Simulation summary

When tetragonal (P42/nmc) ZrO2 with La on 12.5% of the cation sites and compensating vacancies on 3.12% of the O sites, with the dopants filling adjacent cation planes in turn, normal to the polar phase's b axis (stress-free, Zr28La4O62 cell) is calculated with r2SCAN+rVV10 (remark: this method missed its lab check; the tetragonal cell is distorted, and is tetragonal only on average), the energy above the polar orthorhombic phase (Pca2_1) is -37.7 meV per formula unit.

When antipolar orthorhombic (Pbca) HfO2 with In on 12.5% of the cation sites and Ta on 12.5% of the cation sites (stress-free, one quasi-random Hf24In4Ta4O64 cell) is calculated with DFT (PBEsol) (remark: not checked against measurements), the energy above the polar orthorhombic phase (Pca2_1) is -14.3 meV per formula unit.

When vacancy-compensated Co-doped HfO₂ in the antipolar Pbca structure, 9.38% Co on cation sites, 4.69% V_O on O sites (stress-free, Hf₂₉Co₃O₆₁ SQS supercell, one configuration) is calculated with DFT (LDA) (remark: not checked against measurements; a structure wasn't relaxed in its final electronic state), the energy above the polar orthorhombic phase (Pca2_1) is -25.0 meV per formula unit.

When tetragonal (P42/nmc) HfO2 with Sc on 3.12% of the cation sites and Nb on 3.12% of the cation sites (stress-free, one quasi-random Hf30ScNbO64 cell) is calculated with r2SCAN+rVV10 (remark: this method missed its lab check), the energy above the polar orthorhombic phase (Pca2_1) is 74.8 meV per formula unit.

We ran DFT (PBEsol) on t-phase (P42/nmc) HfO₂ with W dopants on 6.25% and compensating vacancies on 3.12% of the cation sublattice (stress-free, Hf₂₉W₂O₆₄ SQS supercell, one configuration) (remark: the same calculation in r2SCAN+rVV10 missed its lab check; the tetragonal cell is distorted, and is tetragonal only on average) and found that its energy above the polar orthorhombic phase (Pca2_1) is 27.3 meV per formula unit.

We ran HSE06 on r2SCAN+rVV10 geometries on tetragonal (P42/nmc) Hf0.5Zr0.5O2 with uncompensated vacancies on 3.12% of the O sites (stress-free, one quasi-random Hf16Zr16O62 cell) (remark: the same calculation in r2SCAN+rVV10 missed its lab check) and found that its energy above the polar orthorhombic phase (Pca2_1) is 44.2 meV per formula unit.

When monoclinic ZrO₂ (P21/c) with 6.25% of its metal sites occupied by Ge and 3.12% of its O sites empty, the vacancies being uncompensated (stress-free, Zr₃₀Ge₂O₆₂ SQS supercell, one configuration) is calculated with HSE06 on r2SCAN+rVV10 geometries (remark: not checked against measurements), the energy above the polar orthorhombic phase (Pca2_1) is -43.3 meV per formula unit.

We ran DFT (LDA) on vacancy-compensated Ba-doped ZrO₂ in the antipolar Pbca structure, 3.12% Ba on cation sites, 1.56% V_O on O sites (stress-free, Zr₃₁BaO₆₃ SQS supercell, one configuration) (remark: not checked against measurements) and found that its energy above the polar orthorhombic phase (Pca2_1) is -13.0 meV per formula unit.

We ran DFT (LDA) on (Ga, Sc)-codoped ZrO₂ in the antipolar Pbca structure (6.25% and 6.25% cation substitution, respectively, with compensating vacancies at 3.12% of O sites) (stress-free, Zr₂₈Ga₂Sc₂O₆₂ SQS supercell, one configuration) (remark: not checked against measurements; the polar phase is strongly distorted) and found that its energy above the polar orthorhombic phase (Pca2_1) is -5.4 meV per formula unit.

When monoclinic (P21/c) ZrO2 with Be on 6.25% of the cation sites and compensating vacancies on 3.12% of the O sites (stress-free, one quasi-random Zr30Be2O62 cell) is calculated with r2SCAN+rVV10 (remark: not checked against measurements), the energy above the polar orthorhombic phase (Pca2_1) is -42.2 meV per formula unit.

When vacancy-compensated Bi-doped Hf₀.₅Zr₀.₅O₂ in the antipolar Pbca structure, 12.5% Bi on cation sites, 3.12% V_O on O sites (stress-free, Hf₁₄Zr₁₄Bi₄O₆₂ SQS supercell, one configuration) is calculated with DFT (PBEsol) (remark: not checked against measurements), the energy above the polar orthorhombic phase (Pca2_1) is -0.6 meV per formula unit.

When baddeleyite-type (P21/c) ZrO₂ with 6.25% of O sites left empty and no charge compensation of the vacancies (relaxed lattice, Zr₃₂O₆₀ simulation cell) is calculated with DFT (r2SCAN) (remark: not checked against measurements), the energy above the polar orthorhombic phase (Pca2_1) is -39.1 meV per formula unit.

We ran DFT (PBEsol) on vacancy-compensated Ba-doped Hf₀.₅Zr₀.₅O₂ in the antipolar Pbca structure, 3.12% Ba on cation sites, 1.56% V_O on O sites (stress-free, Zr₁₆Hf₁₅BaO₆₃ SQS supercell, one configuration) (remark: not checked against measurements) and found that its energy above the polar orthorhombic phase (Pca2_1) is -14.3 meV per formula unit.

We ran DFT (LDA) on the monoclinic polymorph of HfO₂ (P21/c) with 12.5% overall cation-site Ce occupancy built up by filling adjacent cation layers in turn parallel to the bc plane of the polar phase (relaxed lattice, Hf₂₈Ce₄O₆₄ simulation cell) (remark: not checked against measurements) and found that its energy above the polar orthorhombic phase (Pca2_1) is -28.3 meV per formula unit.

We ran DFT (r2SCAN) on Ca/Ta co-doped tetragonal ZrO₂ (P42/nmc) with 3.12% Ca and 6.25% Ta on the cation sites (stress-free, Zr₂₉Ta₂CaO₆₄ SQS supercell, one configuration) (remark: the same calculation in r2SCAN+rVV10 missed its lab check) and found that its energy above the polar orthorhombic phase (Pca2_1) is 26.7 meV per formula unit.

When ZrO₂ with the monoclinic P21/c structure, Sb acceptors on 6.25% of the cation sublattice, O-site vacancies (1.56%) providing charge compensation (stress-free, Zr₃₀Sb₂O₆₃ SQS supercell, one configuration) is calculated with DFT (r2SCAN) (remark: not checked against measurements), the energy above the polar orthorhombic phase (Pca2_1) is -34.6 meV per formula unit.